Simulation summary

ZrHfAs₃Se in P4mm (+1% biaxial strain in the (110) plane) was studied in PET-OMat-S (machine-learned potential), where its atomic volume equals 19.8 Å³ per atom.
SrBaTi2O6 in Pmm2 was studied in DFT-PBEsol, where its atomic volume equals 12.3 Å³ per atom.
AuCu2In in F-43m (on the lattice of AuCu2Ti) was studied in r2SCAN+rVV10, where its density of states within about 0.2 eV of the Fermi energy equals 0.242 states/eV per atom and its average Fermi velocity equals 13.66 10⁵ m/s.
ScMn4Ga4Al4 in I4/mmm was studied in DFT-PBE, where its a-axis lattice constant equals 8.653 Å and its cell length c equals 5.190 Å.
TlAgHfMg in F4̄3m was studied in DFT-PBEsol, where its DOS(EF) equals 0.333 states/eV per atom and its average Fermi velocity equals 5.564 10⁵ m/s.
PdSr₂O₃ in Immm was studied in HSE06@PBE, where its theoretical electronic band gap equals 1.91 eV.
Within rev-vdW-DF2, 3R-molybdenum(IV) selenide (-1.5% biaxial strain in the (0001) plane) is found to have a wavenumber of the lowest-lying optical phonon at the Brillouin zone centre (negative if imaginary) of 164.4 cm-1.
TaCu₃Se₃S in R3m was studied in PET-OMat-S (machine-learned potential), where its atomic volume equals 22.7 Å³ per atom.
CrNa₂P₂O₈ in Pba2 was studied in PBE+U, where its atomic volume equals 13.7 Å³ per atom.
SnPbPSb in R3m was studied in DFT-PBE, where its density of states within about 0.2 eV of the Fermi energy equals 0.421 states/eV per atom and its average Fermi velocity equals 7.089 10⁵ m/s.
ordered Sn₀.₂₅Si₀.₇₅O₂ in C2 (+1% uniaxial strain along [001]) was studied in DFT (LDA), where its theoretical lowest direct band-gap energy E_dir equals 3.487 eV.
Within WC, BaBiO2Br in I4mm (+2% uniaxial strain along [110], other dimensions held) is found to have a theoretical lowest direct band-gap energy E_dir of 2.173 eV.
ordered Mg₀.₂Zn₀.₈O in R3m (at 5 GPa) was studied in DFT-PBEsol, where its volume change equals -3.264 %.
Within DFT-PBEsol, ZnGaAlSe4 in I-4 (at 2 GPa) is found to have a static dielectric constant of 10.1.
B8 barium monoxide (-0.5% biaxial strain in the (0001) plane) was studied in PBE0+SOC, where its theoretical lowest direct band-gap energy E_dir equals 4.561 eV. Experiment gives unstrained BaO (NaCl type, Fm-3m) a smallest direct gap of 3.98 eV (single crystal, 2 K, direct gap at X point).
ordered CaHf₀.₅Zr₀.₅S₃ in R3 (at 8 GPa) was studied in DFT-PBE, where its atomic volume equals 21.7 Å³ per atom.
VNbTi₂N₄ in C2/m (+0.8% biaxial strain in the (100) plane) was studied in MACE-MPA-0 (machine-learned potential), where its atomic volume equals 9.7 Å³ per atom.
Within DFT-PBE, CdTi₂P₂ in P4mm (at 10 GPa) is found to have a density of states within about 0.2 eV of the Fermi energy of 0.867 states/eV per atom.
AlCo3 in P-6m2 (on the lattice of FeCo3) was studied in DFT-PBE, where its avg. NN distance rNN equals 2.477 Å and its mean bond length between the Al site and its 12 nearest neighbours equals 2.519 Å.
Within DFT-PBEsol, TiBe₂GeO₆ in R3 (remark: doubtful: it includes the strain energy of another functional's geometry) is found to have a formation enthalpy of -2.32 eV/atom.
Within HSEsol, ScAlN2 in P4/mmm is found to have a theoretical lowest direct band-gap energy E_dir of 1.783 eV.
Within HSE06@PBE, In2Ge2O5 in P-3m1 is found to have a theoretical electronic band gap of 1.10 eV.
ordered Hf₀.₇₅Zr₀.₂₅O₂ in P4̄2m (-0.5% uniaxial strain along [001]) was studied in DFT-PBE, where its atomic volume equals 11.3 Å³ per atom.
Within DFT (LDA), ZnPtNb₄ in C2/m is found to have a formation enthalpy of -0.11 eV/atom.